At the HSE06 hybrid DFT level, S on O's site in HfZrO4 (space group Pc) (polar orthorhombic phase, Hf and Zr in alternate (001) planes, charge +1, spin 1/2, on the O site with 2 Hf and 1 Zr at a mean 2.11 Å, about C1 symmetry, nucleus: O with 2 Hf at 2.05 to 2.26 Å and 1 Zr at 2.17 Å, 2.74 Å from the atom with the most spin) (remark: this charge is never the stable one) shows a smallest-magnitude principal value of the ¹⁷O hyperfine tensor of -10.7 MHz, a ¹⁷O principal hyperfine coupling constant (middle by magnitude) of -11.0 MHz, an oxygen-17 hyperfine interaction tensor eigenvalue farthest from zero of -64.0 MHz and a core spin-polarisation contribution to A$_{iso}$(¹⁷O) of 15.0 MHz.
At the HSE06 hybrid DFT level, Sr on Hf's site next to interstitial Cu in monoclinic HfO2 (space group P21/c) (charge 0, spin 1/2, about C1 symmetry, nucleus: O with 1 Cu at 1.93 Å and 3 Hf at 2.12 to 2.21 Å, 1.93 Å from the atom with the most spin) shows a smallest-magnitude principal value of the ¹⁷O hyperfine tensor of -24.4 MHz, a ¹⁷O principal hyperfine coupling constant (middle by magnitude) of -24.7 MHz, an oxygen-17 hyperfine interaction tensor eigenvalue farthest from zero of -73.6 MHz and a core spin-polarisation contribution to A$_{iso}$(¹⁷O) of 13.0 MHz.
At the HSE06 hybrid DFT level, an Ir-for-Zr substitution (IrZr) in monoclinic ZrO$_2$ (charge -2, spin 1/2, about C1 symmetry, nucleus: O with 1 Ir at 1.99 Å and 3 Zr at 2.12 to 2.28 Å, 1.99 Å from the atom with the most spin) (remark: this charge is never the stable one) shows a smallest-magnitude principal value of the ¹⁷O hyperfine tensor of 4.14 MHz, a ¹⁷O principal hyperfine coupling constant (middle by magnitude) of 6.62 MHz, an oxygen-17 hyperfine interaction tensor eigenvalue farthest from zero of -23.6 MHz and a core spin-polarisation contribution to A$_{iso}$(¹⁷O) of 6.27 MHz.
At the HSE06 hybrid DFT level, the Hf-vacancy pair (HfAl–VAl) in alpha-Al$_2$O$_3$ (space group R$\bar{3}$c, No. 167) (charge 0, spin 1, about C1 symmetry, nucleus: O with 3 Al at 1.88 to 1.95 Å, with the most spin) shows a smallest-magnitude principal value of the ¹⁷O hyperfine tensor of 36.5 MHz, a ¹⁷O principal hyperfine coupling constant (middle by magnitude) of 36.6 MHz, an oxygen-17 hyperfine interaction tensor eigenvalue farthest from zero of -148 MHz and a core spin-polarisation contribution to A$_{iso}$(¹⁷O) of 51.7 MHz.
According to HSE06 hybrid DFT, the F-Hf pair (FO–HfSi) in alpha-quartz SiO$_2$ (charge 0, spin 1/2, about C1 symmetry, nucleus: O with 1 Si at 1.60 Å and 1 Hf at 1.92 Å, 3.55 Å from the atom with the most spin) (remark: this charge is never the stable one) has a smallest-magnitude principal value of the ¹⁷O hyperfine tensor of -7.49 MHz, a ¹⁷O principal hyperfine coupling constant (middle by magnitude) of -8.19 MHz, an oxygen-17 hyperfine interaction tensor eigenvalue farthest from zero of -12.4 MHz and a core spin-polarisation contribution to A$_{iso}$(¹⁷O) of 0.90 MHz.
At the HSE06 hybrid DFT level, the F-N pair (FO–NO) in cubic Y$_2$O$_3$ (space group Ia$\bar{3}$, No. 206) (charge +1, spin 1/2, about C1 symmetry, nucleus: O with 4 Y at 2.26 to 2.30 Å, 2.95 Å from the atom with the most spin) shows a smallest-magnitude principal value of the ¹⁷O hyperfine tensor of -0.68 MHz, a ¹⁷O principal hyperfine coupling constant (middle by magnitude) of -0.77 MHz, an oxygen-17 hyperfine interaction tensor eigenvalue farthest from zero of -11.9 MHz and a core spin-polarisation contribution to A$_{iso}$(¹⁷O) of 2.88 MHz.
According to HSE06 hybrid DFT, the Ti-vacancy pair (TiGa–VGa) in β-Ga$_2$O$_3$ (space group C2/m, No. 12) (charge +1, spin 1/2, on the Ga site with 4 O at a mean 1.84 Å and the Ga site with 4 O at a mean 1.84 Å, about C2 symmetry, nucleus: O with 4 Ga at 1.88 to 2.09 Å, 2.79 Å from the atom with the most spin, mean of 2 alike) (remark: the ground state is unsure; may be spin-contaminated) has a smallest-magnitude principal value of the ¹⁷O hyperfine tensor of 0.88 MHz, a ¹⁷O principal hyperfine coupling constant (middle by magnitude) of 0.93 MHz, an oxygen-17 hyperfine interaction tensor eigenvalue farthest from zero of -10.5 MHz and a core spin-polarisation contribution to A$_{iso}$(¹⁷O) of 2.91 MHz.
According to HSE06 hybrid DFT, the B-B pair (BMg–BMg) in rocksalt MgO (charge +1, spin 1/2, about C2 symmetry, nucleus: O with 6 Mg at 2.01 to 2.13 Å, 4.05 Å from the atom with the most spin, mean of 2 alike) (remark: this charge is never the stable one) has a smallest-magnitude principal value of the ¹⁷O hyperfine tensor of -0.85 MHz, a ¹⁷O principal hyperfine coupling constant (middle by magnitude) of -0.88 MHz, an oxygen-17 hyperfine interaction tensor eigenvalue farthest from zero of -1.88 MHz and a core spin-polarisation contribution to A$_{iso}$(¹⁷O) of 0.19 MHz.